Calculated properties

rev-vdW-DF2 gives the band of the O-H stretch of hydrogen-bonded OH bonded to two Al and Hf (2 modes per cell) at the reacting site before the step O-HfCl3* + H2O → O-HfCl2(OH)* + HCl (earlier: HfCl4 binds at O-H and loses Cl as HCl) on hydroxylated α-Al$_{2}$O$_{3}$(0001) slab bearing 15.3 bridging OH per square nanometer of surface (simulation cell of 1.4 nm²) (remark: not checked against measurements) a per-cell infrared absorption intensity for light polarized normal to the surface of 14 km/mol.

scalar-relativistic r²SCAN predicts that the isolated neutral V–As diatomic system (lowest electronic state found, classical scattering, repulsive part of the potential, vs. center-of-mass energy) (remark: not checked against measurements) has a momentum-transfer cross section at 100 eV of 3.75 Å², a momentum-transfer cross section at 300 eV of 2.29 Å², a momentum-transfer cross section at 1000 eV of 1.16 Å² and a momentum-transfer cross section at 3000 eV of 0.583 Å².

binary-encounter-Bethe (BEB) theory on Hartree-Fock orbitals with an ωB97M-V threshold predicts that gaseous SiMe2(NHSiMe3) (name: dimethyl(trimethylsilylamido)silicon) (remark: not checked against measurements) has a ⟨σ$_{ion}$ v⟩ for Maxwellian electrons at kT_e = 2 eV of 1.1e-15 m³/s, a ⟨σ$_{ion}$ v⟩ for Maxwellian electrons at kT_e = 3 eV of 5.9e-15 m³/s, a ⟨σ$_{ion}$ v⟩ for Maxwellian electrons at kT_e = 5 eV of 3.3e-14 m³/s and a ⟨σ$_{ion}$ v⟩ for Maxwellian electrons at kT_e = 10 eV of 1.6e-13 m³/s.

ωB97X-D3(BJ) gives RhCl3 + Si2H6 → Rh(SiH3)Cl2 + SiH3Cl (silylation, gas phase) (remark: a ground state's spin is unsure) a first reactant's reacting Rh–Cl bond length of 2.16 angstrom, a Mayer bond order of the reacting Rh-Cl bond in the first reactant of 1.09 and an atomic charge of Rh in the first reactant from Hirshfeld population analysis of 0.47 e.

r²SCAN on r²SCAN+rVV10 geometries predicts that a surface F atom (bonded to Al; level with the adsorbate-free surface's top heavy atom; one of 3 alike) beside intact adsorbed HfCl4 on AlN(0001) slab with three F adatoms per four first-layer Al atoms (coverage 1.00 × 10¹⁴ cm⁻²) (remark: the slab has an unscreened polarization field; a bond of the surface opens) has a ground-state partial charge on F from Bader analysis of -0.85 e, a F Bader charge (core-hole state, incl. hole charge) of -0.01 e and a highest minus lowest initial-state F 1s core-level shift (CLS) among like atoms of 0.20 eV.

r²SCAN with a full core hole predicts that an O atom (neighbours Zn at 2.02 Å (which has 4 O), Zn at 2.04 Å (4 O), In at 2.18 Å (5 O), In at 2.21 Å (6 O)) in amorphous In-Ga-Zn-O (In:Ga:Zn = 5:1:3) (sample 3, generated by quenching, no defect introduced, smeared by 1 eV, energy axis anchored to the peak position measured for ZnO) (remark: such values missed their lab check; a learned potential made the glass) has a 5th peak energy in O K-XANES (of 5 peaks) of 547.2 eV.

r2SCAN meta-GGA predicts that an O atom (bonded to 3 Ga; 3.30 Å from the defect) at interstitial H (charge -1; as H on metal; nearest metals Ga at 1.8 Å, In at 1.9 Å, In at 2.7 Å, Ga at 2.9 Å and Ga at 3.4 Å) in amorphous In-Ga oxide (In:Ga = 1:2) (remark: not checked against measurements; a learned potential made the glass; usually not the lowest form at this charge; without the cell's charged background, about 0.2 eV higher per unit of positive charge; with the core hole its sign may differ) has a ΔE$_{B}$(O 1s, initial state) with respect to the pristine-film O average of -0.37 eV and an O 1s binding energy shift without final-state effects, relative to the same atom in the absence of the defect of 0.04 eV.

r²SCAN+rVV10//rev-vdW-DF2 predicts that Mo(NH$_{3}$)(CO)$_{3}$* dissociation to Mo(NH$_{2}$)(CO)$_{3}$* and H* on the Mo/N termination of β-Mo$_{2}$N(001) (remark: the same calculation in rev-vdW-DF2 missed its lab check) has an E$_{TS}$ − E$_{IS}$, with the adsorbed reactant as initial state of 1.47 eV.

ωB97M-V//ωB97X-D3(BJ) predicts that Cl⁺ fragment ion production via e⁻ + NHCl → NH + Cl⁺ + 2e⁻ in the gas phase (remark: not checked against measurements) has a 0 K thermochemical threshold energy of 15.67 eV.

ωB97M-V//ωB97X-D3(BJ) gives the dissociative attachment process e + SiCl$_{2}$BrI → Cl⁻ + SiClBrI in the gas phase (remark: not checked against measurements) a 0 K thermochemical threshold energy of 0.96 eV.

DFT (PBEsol) gives a kink in the B step (close-packed, with a triangular microfacet) on the (111) surface of Rh [Fm-3m] (unreconstructed, from the vicinal (9 11 5) surface with kinks 6.7 Å apart and terraces 7.7 Å wide) an E$_{kink}$(unrelaxed) − E$_{kink}$(relaxed) of 21 meV and a number of missing neighbors within 3.20 Å per kink, in excess of those of the straight step of 1.

B2GP-PLYP-D3(BJ)//ωB97X-D3(BJ) gives gas-phase negative ion formation via e⁻ + RuI(CO)$_{2}$ → Ru(CO)$_{2}$⁻ + I (remark: not checked against measurements) a 0 K thermochemical threshold energy of 1.30 eV.

PBE0-D3(BJ)//ωB97X-D3(BJ) gives the gas-phase dissociation SnCl3(NEtMe) → SnCl2(NEtMe) + Cl (remark: not checked against measurements) a D_0 of 3.20 eV.

LAK on r²SCAN geometries predicts that Sb-doped 4H-SiC (P6₃mc, 3.0×10²¹ cm⁻³, 6.25% of C sites substituted) (charge-neutral periodic doping, hexagonal site bonded to 4 silicon atoms, cell fixed to the undoped r2SCAN lattice, dopant site symmetry 3m, no spin-orbit interaction) (remark: not checked against measurements; another form is close in energy, and other methods may prefer it; the valence band edge is ill-defined) has a doping-induced shift of the lowest level of the split valence band edge (majority spin) of -0.390 eV, a spectral weight of the lowest level of the split valence band edge (majority spin) of 65 %, a doping-induced energy shift of the second-lowest VBM sublevel, majority spin of 1.871 eV and a majority-spin spectral weight carried by the second-lowest level arising from the splitting of the valence band maximum (VBM) of 24 %.

LAK on r²SCAN geometries gives an In atom (bonded to 5 O at 2.08 to 2.18 Å) in amorphous In-Ga-Zn oxide (In:Ga:Zn = 1:3:2) (defect-free, quenched sample 1) (remark: such values missed their lab check, which had only other elements; a learned potential made the glass) a ¹¹⁵In quadrupolar coupling constant C_Q of 152 MHz.

LAK on r²SCAN geometries predicts that an O atom (bonded to 2 In and 2 Zn; 2.76 Å from the defect) at interstitial H (charge +1; as a hydroxyl; nearest metals Zn at 2.3 Å, Zn at 2.4 Å, Ga at 2.5 Å, In at 2.9 Å and In at 2.9 Å) in amorphous In-Ga-Zn oxide (In:Ga:Zn = 2:1:3) (remark: such values missed their lab check; a learned potential made the glass) has a ¹⁷O NMR quadrupolar coupling parameter C_Q of -2.83 MHz.

ωB97M-V/SMD//B3LYP-D4 gives the aqueous cleavage of the In-O bond of In(OH)2(H2O)-OGa(OH)2(H2O) (a cluster model of an oxide of In, Ga, Zn or Sn, such as IGZO or ITO) by oxalic acid (3 additional explicit water molecules, 1 M etchant, pathway in which the metal first binds the incoming group) (remark: this method missed its lab check; no saddle was found, so a constrained structure stands in for it; includes the metal's uptake of water; the metal may hold too few waters; forms with a further bridge, which can be much lower, were left out) a TS2 electronic energy referenced to the free reactants (In-O bond-forming step) of -113.7 kJ/mol.

rev-vdW-DF2 predicts that iodine replacing one molybdenum atom 0.1 Å below the tetragonal MoSi$_{2}$(110) surface terminated by molybdenum and silicon (I shifts off the site during geometry optimization) (remark: this method missed its lab check on pure metals; metastable, as the impurity lies lower away from the site) has a ΔE for host + HI(g) → host with I replacing one Mo + ½ H$_{2}$(g) + Mo(s) of 0.10 eV and a segregation energy relative to the equivalent site 4.6 Å below the surface (negative if this site is favored) of -7.48 eV.

HSE06 hybrid DFT gives Mo incorporated on the Ga sublattice in β-Ga$_{2}$O$_{3}$ [C2/m] (4i Wyckoff site, 4 O neighbours, mean distance 1.85 Å) a zero-phonon line (ZPL) for electron capture at q = +3 of 2.53 eV, a reorganisation energy λ for electron capture by a centre of charge +3 of 1.13 eV, a mean phonon energy ħω for electron capture at q = +3 of 90 meV, a Huang–Rhys factor S (lower bound, electron capture, q = +3) of 12.6, a classical nonradiative multiphonon (NMP) barrier for electron capture in charge state +3 of 0.43 eV and an emission peak energy for radiative electron capture in charge state +3 of 1.40 eV.

rev-vdW-DF2 gives an adsorbed NH$_{3}$ layer on N-terminated ε-phase TaN(10$\bar{1}$1) (A = 1.12 nm²) a Φ at 0.9 adsorbates per nm² of 3.48 eV, an average QTAIM (Bader) charge per adsorbate at 0.9 nm⁻² of 0.08 e, a Φ at 3.6 adsorbates per nm² of 1.97 eV, an average QTAIM (Bader) charge per adsorbate at 3.6 nm⁻² of 0.01 e, a Φ at 4.5 adsorbates per nm² of 1.96 eV and an average QTAIM (Bader) charge per adsorbate at 4.5 nm⁻² of -0.02 e.

r²SCAN+rVV10 gives non-polar orthorhombic HfO$_{2}$ (space group Pbcn) with substitutional tungsten at 6.25% of cation sites and charge-compensating vacancies at 3.12% of cation sites (cell and ions relaxed to zero stress, single Hf$_{29}$W$_{2}$O$_{64}$ SQS cell) a mean net Bader charge of W of 3.16 e, a mean net Bader charge of Hf of 2.73 e and a mean net Bader charge of O of -1.34 e.

rev-vdW-DF2 gives an ordered monolayer of the carboxylic acid C13H10O2 (R-COOH → RCOO* + H*, R = biphenyl-4-yl, H* on a surface anion) on bare anatase TiO2(101) (remark: this kind of calculation missed its lab check; at one density or more, protons moved, so the layer isn't quite the equation's product) a most favourable monolayer density in terms of energy per molecule (of 2.58, 3.45 and 5.17) of 3.45 molecules/nm².

PBEsol + a wind-force scattering model gives the jump of one solute Ir atom into a neighboring Cu vacancy in Cu [Fm-3m] (2.53 Å jump with fractional vector 0, 0.5, 0.5) (remark: the same calculation in r2SCAN missed its lab check) a wind effective charge–resistivity product K for current along the hop direction (negative if the atom is pushed with the electrons) of -490 μΩ·cm.

HSE06 ΔSCF on r²SCAN geometries predicts that a C–P defect pair (C$_\text{Si}$–P$_\text{Si}$) in β-Si$_{3}$N$_{4}$ (charge +1, atom: P with 4 N at 1.55 to 1.69 Å, part of the defect) (remark: such values missed their lab check, which had only other elements) has a ΔE$_{B}$(P 2p) relative to P_Si (q = +1) of -1.07 eV.